First-principles data

Task: estimate the r²SCAN result for Ru₂Ta₂C₃ (space group P-1, #2).
Answer: lattice constant a 3.205 Å, lattice constant b 5.212 Å, lattice constant c 5.372 Å, density 12.06 g/cm³, mean distance to the nearest neighbour 2.089 Å and mean distance from Ta to its 5 nearest neighbours 2.218 Å